Calculated properties

We ran hybrid DFT (HSE06) on K<sub>4</sub>TlBr<sub>5</sub> (I4/m) and found that its calculated direct gap E<sub>g</sub>^dir is 4.55 eV, its calculated E<sub>g</sub> (with SOC) is 4.07 eV and its calculated direct band gap with SOC is 4.07 eV.
When Sr5In2Al3Sn (P-6m2) is calculated with DFT (r2SCAN), the formation energy from the elements is -0.50 eV per atom.
When La<sub>4</sub>CoAl (P2<sub>1</sub>/m) is calculated with DFT (r2SCAN), the shortest La–Co bond length is 2.49 Å and the shortest La–Al bond length is 3.19 Å.
When KZrS<sub>2</sub>F (P2<sub>1</sub>/m) is calculated with DFT (r2SCAN), the occupation n_2p per F atom is 5.6 and the occupied F 2p band center relative to the valence band maximum is -4.62 eV.
We ran DFT (r2SCAN) on Ce3Os (Pnma) and found that its average QTAIM charge of Ce is 0.69 e and its average QTAIM charge of Os is -2.08 e.
When Tl<sub>2</sub>CuGeCl<sub>5</sub> (Cmc2<sub>1</sub>) is calculated with r2SCAN+rVV10, the formation energy from the elements is -0.99 eV per atom.
We ran DFT (r2SCAN) on Y<sub>2</sub>CoGe (Amm2) and found that its occupation n_4d per Y atom is 2.1, its Y 4d-band center vs. E<sub>F</sub> (occupied states) is -1.68 eV, its occupation n_3d per Co atom is 7.8, its Co 3d-band center vs. E<sub>F</sub> (occupied states) is -1.96 eV, its occupation n_4s per Ge atom is 1.4 and its Ge 4s-band center vs. E<sub>F</sub> (occupied states) is -8.49 eV.
We ran hybrid DFT (HSE06) on Na<sub>3</sub>NpV<sub>2</sub>Se<sub>6</sub> (C2/m) and found that its calculated E<sub>gap</sub> is 0.08 eV.